First-principles data

| Formula | System | Theory | Remark | Out-of-plane polar cation-anion offset in cation plane 1 [Å] | Out-of-plane polar cation-anion offset in cation plane 2 [Å] | Out-of-plane polar cation-anion offset in cation plane 3 [Å] | Out-of-plane polar cation-anion offset in cation plane 4 [Å] | Out-of-plane polar cation-anion offset in cation plane 5 [Å] | Out-of-plane polar cation-anion offset in cation plane 6 [Å] |
|---|---|---|---|---|---|---|---|---|---|
| wurtzite Al0.67Sc0.33N(0001) capacitor with Ru(0001) electrodes under short-circuit boundary conditions | 8 cation planes thick, ordered alloy with zigzag chains of the rarer cation, hcp Ru strained to fit the film, abrupt single-domain model, with 2/3 N added for each outermost cation at its top interface, polarized toward the top interface, planes counted from the interface that the polarization points away from | r2SCAN+rVV10 | not checked against measurements | 0.51 | 0.52 | 0.52 | 0.53 | 0.53 | 0.51 |
| shorted MIM capacitor with a wurtzite Al0.67Sc0.33N(0001) dielectric and Pt(111) electrodes | 8 cation planes thick, ordered alloy with zigzag chains of the rarer cation, fcc Pt strained to fit the film, abrupt single-domain model, with 1 N removed and 1 O added for each outermost cation at its top interface, polarized toward the top interface, planes counted from the interface that the polarization points away from | r2SCAN+rVV10 | not checked against measurements | 0.37 | 0.44 | 0.44 | 0.44 | 0.44 | 0.43 |
| shorted MIM capacitor with a wurtzite Al0.67Sc0.33N(0001) dielectric and Mo(110) electrodes | 8 cation planes thick, ordered alloy with zigzag chains of the rarer cation, at +2% biaxial strain, bcc Mo strained to fit the film, abrupt single-domain model, planes counted from the interface that the polarization points away from | r2SCAN+rVV10 | not checked against measurements; the electrode is strained by up to 5.7% | 0.48 | 0.44 | 0.44 | 0.44 | 0.44 | 0.44 |
| short-circuited ZrB2(0001)/Zn0.67Mg0.33O(0001)/ZrB2(0001) capacitor with a wurtzite film and B-terminated electrodes | 8 cation planes thick, ordered alloy with zigzag chains of the rarer cation, AlB2-type ZrB2 strained to fit the film, abrupt single-domain model, planes numbered from the interface P points away from | r2SCAN+rVV10 | not checked against measurements | 0.65 | 0.68 | 0.66 | 0.65 | 0.65 | 0.65 |
| shorted MIM capacitor with a wurtzite Al0.67Sc0.33N(0001) dielectric and Al(111) electrodes | 8 cation planes thick, ordered alloy with zigzag chains of the rarer cation, fcc Al strained to fit the film, abrupt single-domain model, polarized from bottom to top, with one N vacancy in the outermost layer at the top interface, one per 55 Å², neutral cell, planes counted from the interface that the polarization points away from | r2SCAN+rVV10 | not checked against measurements; an electrode reconstructed | 0.48 | 0.50 | 0.50 | 0.50 | 0.50 | 0.49 |
| short-circuited TiB2(0001)/Zn0.67Mg0.33O(0001)/TiB2(0001) capacitor with a wurtzite film and Ti-terminated electrodes | 8 cation planes thick, ordered alloy with zigzag chains of the rarer cation, AlB2-type TiB2 strained to fit the film, single domain, planes counted from the interface that the polarization points away from | r2SCAN+rVV10 | not checked against measurements; the electrode is strained by up to 7.3%; an interface reacted | 1.09 | 0.71 | 0.66 | 0.64 | 0.64 | 0.64 |
| shorted capacitor of wurtzite Al0.67Sc0.33N (0001) on Pt(111) and under Hf-ended HfN(111) | 8 cation planes thick, ordered alloy with zigzag chains of the rarer cation, fcc Pt and rock-salt HfN strained to fit the film, abrupt single-domain model, polarized toward the top interface, planes counted from the interface that the polarization points away from | r2SCAN+rVV10 | not checked against measurements | 0.39 | 0.46 | 0.46 | 0.45 | 0.45 | 0.46 |